Calculated properties

Compound	Case	Functional	Remark	net Bader charge of the reacting Cu atom at the TS [e]	net Bader charge of the reacting S atom at the TS [e]	net Bader charge of the reacting Hf atom at the TS [e]	net Bader charge of the reacting O atom at the TS [e]
clean Cu(111) surface	reaction [C4H9S]* + Hf(OtBu)4 → OtBu* + [C4H9S]Hf(OtBu)3* (Hf(OtBu)4 = tetrakis(tert-butoxo)hafnium) at a full inhibitor layer of butanethiol (bound by BuSH → C4H9S* + ½ H2; 6.1 per nm²), less one molecule per cell,, 1.48 nm² periodic slab model	r2SCAN+rVV10	a surface atom is drawn up, over an unknown barrier; an inhibitor lifts off the surface, over an unknown barrier; an unconfirmed saddle	0.48	-0.52	2.51	-1.16